DFT-PBEsol gives B1 silver monobromide a static dielectric constant of 13.6. When it is measured, the static permittivity is 12.4 (bromirite).
DFT-PBE gives TiSiN₂O (P2₁) a static dielectric constant of 9.2.
DFT-PBEsol gives SnSiO4 (Cmmm) a static dielectric constant of 12.8.
DFT-PBEsol predicts that MgScGaO₄ (R3m) has a static dielectric constant of 15.1.
DFT-PBE gives magnesium titanium trioxide (C2/m) a static dielectric constant of 10.3. When MgTiO3 (R-3) is measured, the static permittivity is 16.
DFT-PBEsol gives La₂GaAlO₆ (I4/m) a static dielectric constant of 29.1.
DFT-PBEsol gives Li9Bi2Sb (Immm) (remark: doubtful) a static dielectric constant of 23.5.
DFT-PBEsol gives Al₂BN₃ (Cmc2₁) a static dielectric constant of 9.4.
DFT (r2SCAN) predicts that ZrGe₂Si₃O₁₂ (P1) has a static dielectric constant of 5.5.
DFT (LDA) predicts that Mg₂TiGeO₆ (R3) has a static dielectric constant of 14.2.
DFT-PBEsol gives zinc metagermanate (C2/m) a static dielectric constant of 12.6.
DFT-PBE predicts that Sc₂AlGaN₄ (Cm) has a static dielectric constant of 64.8.
DFT-PBE predicts that K2Se3 (Cmc21) (remark: doubtful) has a static dielectric constant of 10.9.
DFT-PBE gives CsKAgGaF₆ (F4̄3m) a static dielectric constant of 18.2.
DFT-PBE predicts that Li₂NbBiO₆ (R3̄) has a static dielectric constant of 45.2.
DFT-PBEsol predicts that Ti₃SiC₄ (P4̄3m) (remark: doubtful: the k-mesh, or the interpolation on it, may be too coarse) has a static dielectric constant of 24.8.
DFT-PBEsol predicts that TiO2 (P6222) has a static dielectric constant of 8.1. In the lab, TiO2 (rutile, P42/mnm) shows a static permittivity of 100 (298 K).
DFT-PBEsol predicts that Na3OBr (Pm-3m) has a static dielectric constant of 9.6.
DFT-PBEsol predicts that Be2SeS (P-4m2) has a static dielectric constant of 7.6.
DFT-PBEsol gives MgAl₂Se₄ (Fd3̄m) a static dielectric constant of 11.8.
DFT-PBEsol predicts that ordered Cs₀.₂₅Rb₀.₇₅H (Pm3̄m) has a static dielectric constant of 9.7.
DFT-PBE gives β-trigermanium tetranitride (P6₃/m) a static dielectric constant of 10.3. When Ge3N4 (amorphous) is measured, the static permittivity is 8 (film, vapor deposited, average over growth temperatures).
DFT-PBEsol predicts that titanium orthosilicate (F4̄3m) has a static dielectric constant of 4.8. In the lab, Ti0.5Si0.5O2 (alloy) shows a static permittivity of 23 (sol-gel film calcined at 600 C, 0.5 kHz to 13 MHz, approximate).
DFT-PBE gives spinel magnesium thioindate a static dielectric constant of 12.6.